Q: What does r²SCAN+U give for Ba<sub>4</sub>ScU<sub>3</sub>O<sub>12</sub> (space group C2/m)?
A: The magnetization is 0.18 T.

Q: What does r²SCAN+U give for Ba<sub>4</sub>PuRu<sub>3</sub>O<sub>12</sub> (space group R-3m)?
A: The Ba 5p orbital occupancy per atom is 5.9, the mean energy of the filled barium 5p states measured from the Fermi level is -12.62 eV, the Pu 6d orbital occupancy per atom is 1.6, the mean energy of the filled plutonium 6d states measured from the Fermi level is -4.40 eV, the Pu 5f orbital occupancy per atom is 4.8 and the mean energy of the filled plutonium 5f states measured from the Fermi level is -2.16 eV.

Task: estimate the DFT-r2SCAN result for ErCoC (space group P4<sub>2</sub>/mmc).
Answer: maximum atomic-sphere spin moment excluding 4f moments 1.31 Bohr magnetons and stabilization energy of the best altermagnetic state over the best competing magnetic state -136 meV per magnetic atom

Q: What does r²SCAN+SOC give for BaSc<sub>2</sub>Te<sub>4</sub> (space group Pnma)?
A: The VB spin splitting is 0.00 meV, the spin-splitting parameter α of the valence band is 0.00 eV Å, the spin-orbit-induced spin splitting in the conduction band is 0.00 meV and the conduction band spin splitting parameter α<sub>c</sub> is 0.00 eV Å.

Task: estimate the DFT-r2SCAN result for MnNiPtAl (space group I-4m2).
Answer: absorption cross section per particle volume (C<sub>abs</sub>/V) for a small sphere immersed in water, 400 to 700 nm 20 μm²/μm³ and absorption cross section per particle volume (C<sub>abs</sub>/V) for a small sphere immersed in water, 700 to 1350 nm 6.6 μm²/μm³

Task: estimate the r²SCAN+SOC result for copper aluminum ditelluride (space group Pm).
Answer: VB spin splitting 0.00 meV, spin-splitting parameter α of the valence band 0.15 eV Å, spin-orbit-induced spin splitting in the conduction band 4 meV and conduction band spin splitting parameter α<sub>c</sub> 0.14 eV Å

Q: What does DFT-r2SCAN give for Sr<sub>3</sub>InAlSn<sub>2</sub> (space group Imm2)?
A: The ρ × λ (worst axis) is 271 ×10⁻¹⁶ Ω m².

Q: What does DFT-r2SCAN give for HfMoSn4 (space group I4/mcm)?
A: The calculated electronic band gap E<sub>g</sub> with SOC included is 0.00 eV.

Task: estimate the DFT-r2SCAN result for Zn<sub>4</sub>FeSe<sub>5</sub> (space group R3m).
Answer: asymptotic Curie temperature -483 K

Q: What does DFT-r2SCAN give for Yb5Ag3 (space group I4/mcm)?
A: The E<sub>f</sub> is -0.29 eV per atom.

Q: What does DFT-r2SCAN give for Y<sub>4</sub>Pd<sub>3</sub>Zn (space group Pmm2)?
A: The imaginary dielectric function ε<sub>2</sub> (interband only) at 3 eV is 7.4 and the imaginary dielectric function ε<sub>2</sub> (interband only) at 5 eV is 6.2.

Q: What does DFT-r2SCAN give for MgPt<sub>7</sub>In<sub>2</sub>P<sub>2</sub> (space group I4/mmm)?
A: The absorption cross section per particle volume (C<sub>abs</sub>/V) for a small sphere immersed in water, 400 to 700 nm is 16 μm²/μm³ and the absorption cross section per particle volume (C<sub>abs</sub>/V) for a small sphere immersed in water, 700 to 1350 nm is 4.5 μm²/μm³.

Task: estimate the r²SCAN+rVV10 shifted to the HSE06 gap result for Rb2ZrBr4Cl2 (space group I4/mmm).
Answer: n<sub>∞</sub> 1.87, ε<sub>∞</sub> 3.49, index of refraction at 589 nm 1.93, Δn (long-wavelength limit) 0.045, birefringence at a wavelength of 589 nm 0.058 and Abbe number 19

Task: estimate the r²SCAN shifted to the HSE06 gap+SOC result for Na<sub>3</sub>Bi<sub>2</sub>Cl<sub>9</sub> (space group P321).
Answer: absorption threshold for vertical transitions at α = 1 μm⁻¹ 3.12 eV, calculated absorption onset relative to the band gap 0.12 eV, absorption threshold for vertical transitions at α = 10 μm⁻¹ 3.45 eV, direct-transition absorption coefficient α(589 nm) 0.00 per μm and limiting efficiency of a 0.5-micrometre-thick solar cell based on the direct absorption spectrum 3.1 %

Q: What does r²SCAN+rVV10 give for Fr8I3Br4 (space group C2/m)?
A: The I 5p orbital occupancy per atom is 5.7, the mean energy of the filled iodine 5p states measured from the Fermi level is -4.11 eV, the Br 4p orbital occupancy per atom is 5.8 and the mean energy of the filled bromine 4p states measured from the Fermi level is -4.38 eV.

Task: estimate the DFT-r2SCAN result for CaPd<sub>2</sub>GaSi (space group P4/nmm).
Answer: L* 87, redness (a*) -1, CIELAB yellow-blue coordinate b* 9 and CIELAB chroma C* 9

Task: estimate the DFT-r2SCAN result for La<sub>8</sub>CoPdPt<sub>2</sub> (space group P2/m).
Answer: magnetization 0.019 T and spin polarisation P(E<sub>F</sub>) 1 %

Task: estimate the r²SCAN+rVV10 result for Sb3TeAt7 (space group P3m1).
Answer: centre of gravity of the occupied Te 5p states with respect to the top of the valence band -2.11 eV, At 6p orbital occupancy per atom 5.1 and centre of gravity of the occupied At 6p states with respect to the top of the valence band -1.83 eV

Task: estimate the DFT-r2SCAN result for Nb<sub>5</sub>GaSi<sub>2</sub> (space group I4/mcm).
Answer: ε<sub>1</sub> at 633 nm 3.3 and imaginary dielectric function ε<sub>2</sub>(633 nm) 21

Task: estimate the DFT-r2SCAN result for Pd<sub>4</sub>Pt<sub>4</sub>Au (space group I4/mmm).
Answer: closest Pt–Pt contact distance 2.75 Å, NN Pd–Pt separation 2.76 Å and NN Pd–Au separation 2.79 Å

Q: What does r²SCAN+SOC give for C<sub>9</sub>H<sub>11</sub>CdCl<sub>2</sub>NO<sub>6</sub> (space group P-1)?
A: The VB spin splitting is 0.00 meV, the spin-splitting parameter α of the valence band is 0.00 eV Å, the spin-orbit-induced spin splitting in the conduction band is 0.00 meV and the conduction band spin splitting parameter α<sub>c</sub> is 0.00 eV Å.

Q: What does DFT-r2SCAN give for TaW (space group Cmmm)?
A: The absorption cross section per particle volume (C<sub>abs</sub>/V) for a small sphere immersed in water, 400 to 700 nm is 12 μm²/μm³ and the absorption cross section per particle volume (C<sub>abs</sub>/V) for a small sphere immersed in water, 700 to 1350 nm is 5.2 μm²/μm³.

Q: What does DFT-r2SCAN give for La<sub>2</sub>PdCuSi<sub>2</sub> (space group P-6m2)?
A: The bare Drude plasma energy is 3.05 eV, the smallest principal Drude plasma energy ħω_p is 0.76 eV, the lowest plasmon frequency is 13.36 eV, the localized surface plasmon resonance quality factor −ε<sub>1</sub>/ε<sub>2</sub> at 633 nm is 0.45, the solar energy absorption of an opaque layer is 46 % and the light transmittance τ<sub>v</sub> of a 10 nm layer is 50 %.

Task: estimate the r²SCAN+rVV10 result for C<sub>4</sub>H<sub>9</sub>FNO<sub>3</sub>P (space group P2<sub>1</sub>2<sub>1</sub>2<sub>1</sub>).
Answer: O 2p orbital occupancy per atom 4.9, centre of gravity of the occupied O 2p states with respect to the top of the valence band -2.17 eV, N 2p orbital occupancy per atom 4.0, centre of gravity of the occupied N 2p states with respect to the top of the valence band -6.30 eV, F 2p orbital occupancy per atom 5.3 and centre of gravity of the occupied F 2p states with respect to the top of the valence band -4.21 eV

Q: What does DFT-r2SCAN give for ordered La<sub>3</sub>In<sub>0.5</sub>Al<sub>0.5</sub> (space group P4/mmm)?
A: The plasma frequency is 3.53 eV, the Fermi-surface rms average of v<sub>F</sub> is 3.34 ×10⁵ m/s, the resistivity–mean free path product (ρλ) is 14.6 ×10⁻¹⁶ Ω m², the minimum unscreened plasma frequency is 3.52 eV, the maximum plasma energy ħω_p is 3.56 eV and the ρ<sub>0λ</sub> along the best axis is 14.5 ×10⁻¹⁶ Ω m².

Task: estimate the DFT-r2SCAN result for Mg<sub>3</sub>AgGa<sub>2</sub> (space group P4/mmm).
Answer: plasma frequency 8.37 eV, Fermi-surface rms average of v<sub>F</sub> 13.0 ×10⁵ m/s, resistivity–mean free path product (ρλ) 9.57 ×10⁻¹⁶ Ω m², minimum unscreened plasma frequency 7.53 eV, maximum plasma energy ħω_p 8.76 eV and ρ<sub>0λ</sub> along the best axis 8.94 ×10⁻¹⁶ Ω m²

Q: What does r²SCAN+rVV10 give for USbSe (space group P4/nmm)?
A: The absolute local spin moment on U including SOC is 2.42 Bohr magnetons and the total spin moment (SOC included) is 2.63 μB per formula unit.

Task: estimate the DFT-r2SCAN result for LaIr<sub>3</sub>Ge<sub>2</sub> (space group P6/mmm).
Answer: 450 nm reflectance 42 %, 550 nm reflectance 58 %, 633 nm reflectance 65 % and 650 nm reflectance 67 %

Q: What does DFT-r2SCAN give for Au<sub>8</sub>Ge<sub>2</sub>Bi (space group C2/m)?
A: The L* is 86, the redness (a*) is 1, the CIELAB yellow-blue coordinate b* is 3 and the CIELAB chroma C* is 3.

Task: estimate the DFT-r2SCAN result for Rb<sub>2</sub>Ge<sub>4</sub>O<sub>7</sub> (space group P-3m1).
Answer: electron effective mass in the ab plane 0.72 m0 and electron effective mass along c 1.2 m0

Task: estimate the DFT-r2SCAN result for LaSn<sub>5</sub> (space group Immm).
Answer: closest Sn–Sn contact distance 2.96 Å and NN La–Sn separation 3.44 Å

Q: What does r²SCAN+rVV10 give for Sr<sub>2</sub>SnBi<sub>4</sub> (space group I4/mmm)?
A: The average atomic basin volume of strontium from Bader analysis is 20.8 Å^3, the average atomic basin volume of tin from Bader analysis is 32.0 Å^3 and the average atomic basin volume of bismuth from Bader analysis is 40.9 Å^3.